DFT results

- copper chromium telluride CuCrTe₂ [#164]: vdW-DF-cx volume per atom 20.8 Å³ per atom
- intermetallic Fe₃CoPd₄Ni₄ [#25], +1.6% biaxial strain in the (001) plane: r²SCAN DOS near E_F (about ±0.4 eV) 0.616 states/eV per atom, spin polarization around the Fermi energy -57.38 %, largest atomic spin magnetic moment 3.435 μ_B, E_strain 4.735 meV/atom, avg. in-plane stress (+ = tension) 3.542 GPa
- GeSiCSn [P3m1]: rev-vdW-DF2 volume per atom 17.4 Å³ per atom
- HfZr2CN2 [I4mm], +2.4% biaxial strain in the (001) plane, other dimensions held: GGA-PBE avg. NN distance r_NN 2.302 Å, shortest Zr–X distance (X in the first shell) 2.308 Å, distance from zirconium to the furthest atom in its first coordination sphere 2.364 Å
- barium manganese oxide Ba₃Mn₂O₇ [#139]: r²SCAN net spin moment 0.52 μB/atom
- Hf₂NbSiO₈ [#35], on the lattice of Hf2TiSiO8: r²SCAN computed bandgap 0.00 eV
- ordered Ga₀.₂₅Al₀.₇₅N [#6], +2.4% uniaxial strain along [100]: GGA-PBEsol volume per atom 10.8 Å³ per atom
- intermetallic BaCaMg₂Zn₂ [#38]: GGA-PBE computed bandgap 0.00 eV
- ordered NiGe₀.₂₅Si₀.₇₅ [#4], at 8 GPa: GGA-PBEsol distance from germanium to the furthest atom in its first coordination sphere 2.677 Å, dilatation ΔV/V -4.056 %
- indium fluoride InF₃ [#225]: r²SCAN crystallographic density D_x 7.298 g cm⁻³, avg. NN distance r_NN 2.333 Å, a-axis length 5.388 Å, mean In-site bond distance (CN = 8) 2.333 Å [lab value: InF3 (hexagonal, R-3c): density 4.39 g/cm³ (298 K)]
- InBP₂ [#156]: r²SCAN+D3(BJ) formation energy from the elements 0.08 eV atom⁻¹
- Ni2AuBi [Fm-3m]: revPBE computed bandgap 0.00 eV
- hafnium zirconium selenide Hf₂ZrSe₆, 2D sheet, +1.5% biaxial strain in its plane: GGA-PBE computed minimum direct band gap 1.331 eV
- Co3NiSi8 [Pmmm], +1.5% uniaxial strain along [100]: GGA-PBE distance from nickel to the furthest atom in its first coordination sphere 2.356 Å, average Poisson strain -0.468 %
- GeSi₂N₄ [#74]: GGA-PBEsol hole conductivity effective mass (directional harmonic mean) 0.687 m_e
- Li2ClF [P4/mmm]: SevenNet-l3i5 (machine-learned potential) formation energy from the elements -2.25 eV atom⁻¹
- gold indium antimonide AuIn₂Sb₂ [#2], +0.75% biaxial strain in the (001) plane: GGA-PBEsol volume per atom 24.8 Å³ per atom
- platinum cobalt nickel boride PtCoNi₂B₂ [#42]: MS2 DOS near E_F (about ±0.2 eV) 0.591 states/eV per atom, spin polarization around the Fermi energy -8.40 %, largest atomic spin magnetic moment 1.333 μ_B
- barium calcium titanium oxide BaCaTi₂O₆ [#123], -0.5% uniaxial strain along [110]: rigid-ion Morse (force field) E_strain 0.245 meV/atom, stress along the uniaxial loading direction (positive for tension) -1.307 GPa
- C₇Si₅ [#8]: GGA-PBE DOS near E_F (about ±0.4 eV) 0.084 states/eV per atom
- intermetallic MnFe₄Pd₂Ni₃ [#99]: r²SCAN DOS near E_F (about ±0.2 eV) 0.678 states/eV per atom, spin polarization around the Fermi energy -59.14 %, largest atomic spin magnetic moment 3.819 μ_B
- tetragonal WSi2 [I4/mmm], -1.2% uniaxial strain along [001]: r²SCAN+SOC DOS near E_F (about ±0.2 eV) 0.070 states/eV per atom
- hafnium zirconium nitride HfZr₂N₃ [#164], +1% uniaxial strain along [11-20], other dimensions held: GGA-PBE DOS near E_F (about ±0.4 eV) 0.268 states/eV per atom, E_strain 1.703 meV/atom, stress along the uniaxial loading direction (positive for tension) 4.719 GPa
- intermetallic Ni₃AgAl₄ [#65]: PET-OMat-S (machine-learned potential) formation energy from the elements -0.49 eV atom⁻¹